DFT results

[r²SCAN with independent particles and G0W0's gap] Lu3Al5O12 [Ia-3d], gap: G0W0, wavelength: 193, thickness: 500: polarization-dependent absorption edge shift = 0.00 eV, absorption coefficient at 193 nm = 0.00 per μm, photovoltaic efficiency limit for an absorber thickness of 500 nm = 0.0 %, ion-clamped dielectric constant within the independent-particle approximation (IPA) = 3.09, Abbe number Vd = 85.8
[r²SCAN+U] brannerite-type MgV2O6 [C2/m], temperature: 300: largest eigenvalue of κ_lat (r2SCAN+U, phonon BTE, T = 300 K) = 7.72 W m-1 K-1, average κL at 300 K without isotope scattering (r2SCAN+U, phonon BTE) = 5.43 W m-1 K-1, r2SCAN+U BTE 4ph share of heat-carrying phonon scattering at T = 300 K = 9.2 %, mean free path at which the normalized cumulative κph reaches 0.5 at 300 K in r²SCAN+U BTE calculations = 7.3 nm, BTE-calculated LTC along the a axis at 300 K using r2SCAN+U = 4.66 W m-1 K-1, κ_lat,b (300 K, BTE, r²SCAN+U) = 7.72 W m-1 K-1